First-principles data

With r2SCANh, we obtain for TlAgZn7Be7S16 (Cm) a V/N of 17.9 A^3/atom.

Calculations on In2GaAs3 (P3m1) with r2SCAN+rVV10 yield a V/N of 26.3 A^3/atom.

Calculations on Zn2Ti3O8 (P3m1) with HSE yield a V/N of 12.7 A^3/atom.

Calculations on Cs2WO(O2)F4 (Cc) with r2SCAN+rVV10 yield a V/N of 17.5 A^3/atom.